{"compound": "ilmenite-type ZnSnO3", "space_group": "R-3", "system": "Hf substituting for Zn, 1 in 8", "method": "hybrid DFT (HSE06)", "lattice constant a [Å]": 5.342, "lattice constant c [Å]": 14.35, "mean distance from the doped site to its 6 nearest neighbours [Å]": 2.096, "change in volume per atom [%]": 3.531}
{"compound": "orthorhombic Cu₂CdGeSe₂S₂", "space_group": "#42", "method": "DFT (r2SCAN)", "mean electron effective mass [m_e]": 0.10}